First-principles data

We ran r2SCAN meta-GGA on the (130) surface plane of orthorhombic Tm₂SrO₄ (Cmcm) (remark: 4f levels left out) and found that its ionization energy is 4.34 eV.
We ran r2SCAN meta-GGA on triclinic WNb₂Li₃O₆ (P1̄) and found that its shear modulus is 107 GPa and its Young's modulus is 264 GPa.
When orthorhombic ZnRu₄GeSi₃ (Cmcm) is calculated with r2SCAN meta-GGA, the bulk modulus is 213 GPa.
When monoclinic In₄Sc₆AuAg₄Li₅O₂₀ (C2/m) is calculated with a fit to the RPA's screening (on r2SCAN's bands), the inverse range of the screening is 1.39 Å⁻¹.
We ran HSE06 hybrid DFT on rhombohedral magnesium indium telluride (MgIn₂Te₄) (R3̄m) and found that its theoretical least direct gap is 0.96 eV.
When K7AgV8Te8O48 (P-3) is calculated with HSE06 hybrid DFT, the theoretical band gap is 2.35 eV.
We ran r2SCAN meta-GGA on hexagonal Ni₁₇Pr₂ (P6₃/mmc) (remark: 4f moments left out) and found that its largest atomic moment is 0.66 μB, its magnetisation is 0.44 T, its size of the spin polarisation at Fermi level is 66 % and its lead of parallel spins over the best other order is 19 meV per magnetic atom.
We ran r2SCAN meta-GGA on the (105) surface of Ta3NbW2Re4 (I4/mmm) and found that its surface energy is 3.64 J/m².
We ran r2SCAN+rVV10 on orthorhombic LiCl·H₂O (Pmma) and found that its density is 1.84 g/cm³, its energy above competing phases is 7 meV/atom and its cohesive energy is 3.60 eV/atom. When LiCl(H2O) (phase not stated) is measured, the density is 1.78 g/cm³ (298 K).
When In14CrGe6S28 (P-1) is calculated with r2SCANh, the density is 4.44 g/cm³ and the energy above competing phases is 87 meV/atom.
When the (001) surface plane of monoclinic AlLiCs₂AsP (C2/m) is calculated with r2SCAN+rVV10, the semilocal ionisation energy is 1.39 eV and the semilocal electron affinity is -0.33 eV.
We ran r2SCAN meta-GGA on trigonal AgCu₂Na₂KP₂ (P3̄m1) and found that its magnetic moment is 0.00 μB per atom.
When orthorhombic ScThSi₃Cl (Cmcm) is calculated with r2SCAN meta-GGA, the formation energy is -0.90 eV per atom.
When cubic Hf₇MgO₆N₆ (Pa3̄) is calculated with r2SCAN, without spin-orbit coupling, at 300 K, the density-of-states mass of the electrons is 0.59 mₑ and the density-of-states mass of the holes is 3.67 mₑ.
We ran r2SCAN meta-GGA on orthorhombic yttrium scandate (YScO₃) (Pnma) and found that its density is 4.93 g/cm³, its energy above competing phases is 15 meV/atom and its cohesive energy is 7.19 eV/atom. Experiment gives it a density of 4.931 g/cm³ (perovskite, from unit-cell volume).
When Nb3MoTe2 (P4mm) is calculated with r2SCAN+rVV10, the shear modulus is 27 GPa and the Young's modulus is 72 GPa.
When interstitial H in BeTe (P42/mnm) is calculated with r2SCAN, against HSE06's band edges, the defect's donor level, below the conduction-band bottom is 1.90 eV, the defect's acceptor level, above the valence-band top is 0.76 eV, the defect's deepest level, from the nearer band edge is 0.76 eV and the formation energy of interstitial H⁺ at the valence-band top is 1.30 eV.
When triclinic Mo₃Li₂S₄ (P1) is calculated with r2SCAN meta-GGA, the formation energy is -1.08 eV per atom.
We ran r2SCAN+rVV10 on the (100) surface plane of orthorhombic In₂MgK₂Cs₂As₄ (Pccm) and found that its semilocal ionisation energy is 2.47 eV and its semilocal electron affinity is 1.29 eV.
When the (210) surface plane of orthorhombic Sr₂BN₂F (Pnma) is calculated with r2SCAN meta-GGA, the ionization energy is 3.53 eV.
When orthorhombic Pd₆Ge₂Bi (Pnma) is calculated with r2SCAN+rVV10, the magnetic moment is 0.00 μB per atom.
When monoclinic W₂RhGaY₂O₁₂ (P2₁) is calculated with r2SCAN meta-GGA, the density is 7.26 g/cm³, the energy above competing phases is 6 meV/atom and the cohesive energy is 6.29 eV/atom.
When the (211) surface plane of cubic ZnCu₄Zr (F4̄3m) is calculated with r2SCAN meta-GGA, the surface energy is 1.88 J/m².
We ran r2SCAN+rVV10 on hexagonal GaInTeSe (P6̄m2) and found that its formation energy is -0.53 eV per atom.
When hexagonal AgLa₂PO₂ (P6₃/mmc) is calculated with r2SCAN meta-GGA, the volume is 19.1 Å³ per atom.
When the (011) surface of Hg10GeTcSe4S8 (P1) is calculated with r2SCAN+rVV10, the surface energy is 0.29 J/m².
When orthorhombic Sc₂₃AgTe₁₂S₂₄ (Pmm2) is calculated with HSEsol, the density is 3.91 g/cm³ and the energy above competing phases is 79 meV/atom.
We ran G0W0@r2SCAN on monoclinic Li₃NaRb₄O₄ (Cm) and found that its theoretical band gap by G0W0 is 4.56 eV.
We ran HSE06 hybrid DFT on orthorhombic NaGeON (Pna2₁) and found that its theoretical least direct gap is 3.68 eV and its density is 4.02 g/cm³.
When triclinic Mo₆VSe₈ (P1) is calculated with r2SCAN meta-GGA, the magnetic moment is 0.00 μB per atom.
We ran vdW-DF-cx on monoclinic TaSeI (C2/m) and found that its volume is 25.1 Å³ per atom.
When tetragonal SCBO (SrCu₂(BO₃)₂) (I4̄2m) is calculated with r2SCAN meta-GGA, the shear modulus is 32 GPa and the Young's modulus is 84 GPa.